Computed values

According to r²SCAN, orthorhombic Ba4Au2CuAgAs4 (Imm2) has a density of states within about 0.4 eV of the Fermi level of 0.087 states/eV per atom, a highest zone-centre vibration of the computed cell of 185.1 cm⁻¹ and an energy of mixing from Ba2AuCuAs2 and Ba2AuAgAs2 in the P-6m2 structure of -3.081 meV/atom. According to PBEsol, orthorhombic ordered WIn0.5Ga0.5O4 (Imm2) (remark: doubtful: a missing or small moment may come from starting with too little spin, or none) has a density of states within about 0.4 eV of the Fermi level of 0.444 states/eV per atom.